DFT results

crystal  symmetry  system  experiment  functional  remark  formation energy [eV per atom]
MgHfBi  No. 129  -  -  DFT (LDA)  doubtful: it includes the strain energy of another functional's geometry  -0.29
Hf5NbN6  No. 155  -  -  r2SCAN-L  -  -1.75
HgPbO3  R-3  -  -  DFT (PBEsol)  -  -0.68
Ba2Sr4Bi3O2  No. 139  -  -  TM  doubtful: it includes the strain energy of another functional's geometry  -1.60
CuNi3O4  No. 69  -  -  hybrid DFT (HSE06)  -  -1.00
Hf2PdH2  No. 139  -  -  hybrid DFT (HSE06)  doubtful: it includes the strain energy of another functional's geometry  -0.58
LaNiAu2  No. 63  -  -  r2SCAN-L  doubtful: it includes the strain energy of another functional's geometry  -0.60
Sr3ScCrO6  No. 167  -  -  DFT (r2SCAN)  not the ground state  -3.15
RbCuZnS2  No. 67  -  -  PET-MAD-S 1.6 (machine-learned potential)  -  -0.95
barium cuprate  No. 152  -  -  r2SCAN+rVV10  -  -1.80
CaIrAlGa5  P4mm  -  -  SCAN+rVV10  doubtful: it includes the strain energy of another functional's geometry  -0.42
HfTaSe  No. 129  two-dimensional (2D) nanosheet, 1 layer  -  rev-vdW-DF2  doubtful: it includes the strain energy of another functional's geometry  -0.70
Cu2SiTe3  No. 9  -  -  DFT (r2SCAN)  doubtful: it includes the strain energy of another functional's geometry  -0.12
BaMgAgGa  R3m  -  -  DFT (PBEsol)  -  -0.26
K2Pb2Ge2O7  No. 147  -  -  DFT (r2SCAN)  -  -1.79
HfZr3S8  No. 10  two-dimensional (2D) nanosheet, 1 layer  -  rVV10  -  -1.61
beta-Cr2N  P-31m  -  formation enthalpy -26.3 kcal/mol (298 K)  DFT (r2SCAN)  -  -0.25
Cd3Zn2TeSe4  No. 8  -  -  hybrid DFT (HSE06)  -  -0.75
Ni2SeS3  No. 164  -  -  optB88-vdW  doubtful: it includes the strain energy of another functional's geometry  -0.38
Ca2Ru4B2Sn3Si  I4mm  -  -  DFT (r2SCAN)  -  -0.42
Zr5In3  No. 69  -  -  DFT (r2SCAN)  -  -0.32
La3Co3Bi  No. 176  -  -  DFT (PBEsol)  -  -0.29
Cu2Ni2Zn4SiGe  No. 10  -  -  DFT (PBEsol)  -  -0.19
Hf2TiSe6  No. 162  -  -  r2SCAN+D3(BJ)  -  -1.46